{"compound": "hexagonal LiBrF₂", "space_group": "P6₃/mmc", "method": "PET-MAD-S 1.6 (machine-learned potential)", "remark": "doubtful: the cell is unstable against strain in DFT", "elastic constant C11 [GPa]": 42.46, "elastic constant C12 [GPa]": 21.43, "elastic constant C13 [GPa]": 20.78, "elastic constant C33 [GPa]": 139.7, "elastic constant C44 [GPa]": -14.16}
{"compound": "cubic KLuRuH₆", "space_group": "F-43m", "method": "PET-OMAD-S (machine-learned potential)", "elastic constant C11 [GPa]": 106.6, "elastic constant C12 [GPa]": 38.63, "elastic constant C44 [GPa]": -31.92}
{"compound": "tetragonal TiZrZn₂", "space_group": "P4/mmm", "method": "SevenNet-0 (machine-learned potential)", "elastic constant C11 [GPa]": 102.7, "elastic constant C12 [GPa]": 109.0, "elastic constant C13 [GPa]": 119.3, "elastic constant C33 [GPa]": 116.8, "elastic constant C44 [GPa]": 33.82}
{"compound": "cubic ZnTiIrGa", "space_group": "F-43m", "method": "MACE-MPA-0 (machine-learned potential)", "remark": "doubtful: the cell is unstable against strain in DFT", "elastic constant C11 [GPa]": 172.4, "elastic constant C12 [GPa]": 178.0, "elastic constant C44 [GPa]": 79.77}
{"compound": "trigonal Fe₂Co₃Sn", "space_group": "P-3m1", "method": "SevenNet-l3i5 (machine-learned potential)", "elastic constant C11 [GPa]": 257.1, "elastic constant C12 [GPa]": 135.6, "elastic constant C13 [GPa]": 110.5, "elastic constant C33 [GPa]": 270.7, "elastic constant C44 [GPa]": 18.73}
{"compound": "tetragonal K₂AgF₅", "space_group": "P4/mmm", "method": "hybrid DFT (HSE06)", "remark": "doubtful: it relaxed to a cell whose proportions differ from the given one's by over 8%", "elastic constant C11 [GPa]": 35.87, "elastic constant C12 [GPa]": 5.86, "elastic constant C13 [GPa]": 6.54, "elastic constant C33 [GPa]": 69.12, "elastic constant C44 [GPa]": -17.20, "highest zone-centre vibration of the computed cell [cm⁻¹]": 569.2}
{"compound": "trigonal TaSi₄C₄Sn", "space_group": "P3m1", "method": "PET-OMat-S (machine-learned potential)", "elastic constant C11 [GPa]": 261.2, "elastic constant C12 [GPa]": 119.2, "elastic constant C13 [GPa]": 73.71, "elastic constant C33 [GPa]": 409.1, "elastic constant C44 [GPa]": -188.5}
{"compound": "tetragonal CaZn₂SnSi", "space_group": "I-4m2", "method": "SevenNet-0 (machine-learned potential)", "remark": "doubtful: the cell is unstable against strain in DFT", "elastic constant C11 [GPa]": 60.92, "elastic constant C12 [GPa]": 67.20, "elastic constant C13 [GPa]": 58.95, "elastic constant C33 [GPa]": 92.66, "elastic constant C44 [GPa]": 4.16}
{"compound": "trigonal CdPb₅Se₃Te₃", "space_group": "P3m1", "method": "DFT-PBEsol", "elastic constant C11 [GPa]": 47.60, "elastic constant C12 [GPa]": 48.42, "elastic constant C13 [GPa]": 11.64, "elastic constant C33 [GPa]": 102.8, "elastic constant C44 [GPa]": 9.65}
{"compound": "rhombohedral CaZnO₂", "space_group": "R-3m", "method": "rigid-ion Morse (force field)", "remark": "doubtful: it relaxed to a cell whose proportions differ from the given one's by over 8%", "elastic constant C11 [GPa]": 83.57, "elastic constant C12 [GPa]": 30.37, "elastic constant C13 [GPa]": 46.69, "elastic constant C33 [GPa]": 297.6, "elastic constant C44 [GPa]": -54.15}
{"compound": "rhombohedral Zr₄N₃", "space_group": "R-3m", "method": "DFT-PBEsol", "remark": "doubtful: the cell is unstable against strain in DFT", "elastic constant C11 [GPa]": 389.9, "elastic constant C12 [GPa]": 121.7, "elastic constant C13 [GPa]": 126.6, "elastic constant C33 [GPa]": 369.1, "elastic constant C44 [GPa]": -120.0}
{"compound": "tetragonal CaAgGeSi₂", "space_group": "I4mm", "method": "PET-OMat-S (machine-learned potential)", "elastic constant C11 [GPa]": 59.49, "elastic constant C12 [GPa]": 76.93, "elastic constant C13 [GPa]": 53.21, "elastic constant C33 [GPa]": 103.0, "elastic constant C44 [GPa]": 20.23}